DFT results

Task: estimate the r²SCAN result for an O atom (bonded to 3 In and 1 Zn; 3.12 Å from the defect) at an O vacancy (charge 0; the missing O was bonded to 2 In and 2 Zn; nearest metals In at 1.7 Å, In at 2.0 Å, Zn at 2.1 Å, Zn at 2.5 Å and In at 3.6 Å) in non-crystalline In-Zn oxide of metal composition In:Zn = 1:1 (remark: such values missed their lab check; a learned potential made the glass; the sign means little, as η is near 1).
Answer: nuclear quadrupole coupling constant C_Q of ¹⁷O 1.50 MHz and EFG tensor asymmetry 0.94

Q: What does PW6B95-D3(BJ)//ωB97X-D3(BJ) give for the reactant complex of the gas-phase protolysis TiBr4 + CH3C(O)OH → Ti(CH3C(O)O)Br3 + HBr (singlet) (remark: not checked against measurements)?
A: The enthalpy relative to the separated reactants at 298 K is -43.3 kJ/mol.

Q: What does r²SCAN give for the C-S pair (interstitial C and S on Mo's site) in Mo in Im-3m (108-site supercell, 3.69 Å apart, sharing no host neighbours, C beside 6 Mo)?
A: The distance of the sulfur atom from its nominal lattice position is 0.30 Å.

Task: estimate the rev-vdW-DF2 result for the band of the bend of OH bonded to Si (mixed with the Si-O stretch of OH bonded to Si; motion of the slab's own bonds; 3 modes per cell) at the reacting site after the step O-H* + HfI4 → O-HfI3* + HI on (101) surface of α-cristobalite SiO₂ with 4.9 Q³ silanols/nm² (lateral cell size 1.6 nm²) (remark: not checked against measurements; the product may have lower forms; less sure, as it couples to atoms that were held).
Answer: IR intensity per cell with the field normal to the surface 150 km/mol

Task: estimate the r²SCAN result for an In atom (bonded to 5 O at 2.08 to 2.22 Å) in a-InGaZnO (In:Ga:Zn = 2:1:2) (pristine, quenched model 5) (remark: such values missed their lab check, which had only other elements; a learned potential made the glass).
Answer: ¹¹⁵In NMR quadrupolar coupling parameter C_Q 172 MHz and EFG tensor asymmetry 0.35

Q: What does r2SCAN+rVV10//rev-vdW-DF2 give for SiH₃ on Si-terminated Mo₃Si(110) with 3.7 preadsorbed N(CH₃)₂ per nm² (simulation cell of 1.35 nm² in the surface plane) (remark: the same calculation in rev-vdW-DF2 missed its lab check on clean surfaces; the layer rearranges into a higher form than its reference, and a lower one may exist; the search may have missed a lower arrangement of the layer)?
A: The energy of formation from SiH₄(g) and H₂(g) is -0.72 eV and the ΔΔE_ads vs. clean surface (positive = weaker binding) is 0.59 eV.

Task: estimate the r2SCAN on r2SCAN+rVV10 geometries result for one Ar atom in Sc₂O₃ in the amorphous state (at one cell's bottleneck, in a ring of 4 Sc and 4 O atoms, centred 1.15 Å from the nearest atom of the undisturbed glass, closest contact Ar to O 2.44 Å) (remark: not checked against measurements; a learned potential made the glass; bonds of the glass change; a lower path may be missing).
Answer: permeation energy barrier ΔE_perm (top of the easiest pathway through the glass, with the free gas as zero) 4.64 eV and diffusion activation energy ED (maximum along the most favourable pathway through the glass, measured from the most stable site) 3.19 eV

Task: estimate the HSE06 ΔSCF on r2SCAN geometries result for an O atom (neighbours Ga at 1.92 Å (which has 5 O), In at 2.06 Å (5 O), In at 2.19 Å (5 O); 2.34 Å from the defect) at interstitial H (charge -1; as H on metal; nearest metals Zn at 1.6 Å, In at 1.9 Å, Zn at 2.4 Å, Zn at 2.5 Å and Ga at 2.9 Å) in a-InGaZnO (In:Ga:Zn = 2:1:3) (remark: not checked against measurements; a learned potential made the glass; usually not the lowest form at this charge; without the cell's charged background, about 0.2 eV higher per unit of positive charge).
Answer: O 1s chemical shift in binding energy, referenced to the average of all O sites in the defect-free film -0.96 eV

Task: estimate the r²SCAN result for a freestanding [110]-oriented nanowire, 1.19 nm in diameter, of Al₂Sc in Fd-3m (33-atom Al₂₂Sc₁₁ repeat unit, axial transport at 300 K, atomic-sphere projection) (remark: magnetic here, unlike the bulk, perhaps spuriously).
Answer: ballistic conductance fraction at undercoordinated sites 69.0 %

Task: estimate the PBE0-D3(BJ) on r2SCAN+rVV10 geometries result for one Kr atom in Zr₂Al₂O₇ in the amorphous state (lowest-energy site in one cell, centered 2.19 Å from the nearest atom of the pristine glass, shortest contact Kr–O 2.61 Å) (remark: not checked against measurements; a learned potential made the glass; bonds of the glass change).
Answer: solution energy (relative to the free gas, negative if bound) 1.86 eV

Task: estimate the r2SCAN+rVV10 result for the band of the bend of OH bonded to Ge (3 modes per cell) at the reacting site before the step O-H* + MoO2Cl2 → O-MoO2Cl* + HCl on Ge(100)-(2×1) surface made up of H–Ge–Ge–OH dimers with all OH groups on one side of the row (lateral cell size 1.3 nm²) (remark: not checked against measurements).
Answer: IR intensity per cell with the field normal to the surface 100 km/mol

Task: estimate the DD-PBE0 on r2SCAN geometries result for an isolated Sc atom dissolved in sp²-bonded a-BN (EF at midgap) (remark: not checked against measurements; the glass is a bond-switching model; the guest binds to a flaw of the glass in some cells; an electronic state is unsure).
Answer: ground-state charge state 1 e